{"compound": "Ge3SnO8", "space_group": "C2/m", "method": "hybrid DFT (HSE06)", "calculated smallest valence-to-conduction band gap at the same k-point [eV]": 3.256}
{"compound": "Ca2CuO3", "space_group": "Immm", "system": "+1% uniaxial strain along [001]", "method": "PBEsol+DMFT", "largest long-lived d-shell local moment in the paramagnetic state [Bohr magnetons]": 0.755, "highest instantaneous on-site magnetic moment of the d electrons [Bohr magnetons]": 0.907}
{"compound": "Cd8SSe7", "space_group": "P3m1", "method": "DFT (r2SCAN)", "remark": "without LO-TO splitting", "highest Γ-point phonon frequency [cm-1]": 279}
{"compound": "Ta3Zr3SiAs2", "space_group": "P-62m", "method": "SevenNet-0 (machine-learned potential)", "lowest zone-centre optic mode frequency (negative when imaginary) [cm-1]": 85.93}
{"compound": "AlGa6N7", "space_group": "R3m", "method": "DFT-PBEsol", "remark": "without LO-TO splitting", "highest Γ-point phonon frequency [cm-1]": 781}
{"compound": "WHfO5", "space_group": "Amm2", "method": "DFT (r2SCAN)", "V/N [Å³ per atom]": 14.1}
{"compound": "VCa2AsO7", "space_group": "Cm", "method": "DFT-PBEsol", "static k value": 9.0}
{"compound": "ZnSe", "system": "+4.5% [110] uniaxial strain", "method": "hybrid DFT (HSE06)", "calculated smallest valence-to-conduction band gap at the same k-point [eV]": 2.232, "experimental value": "unstrained ZnSe (F-43m): band gap 2.7 eV (bulk)"}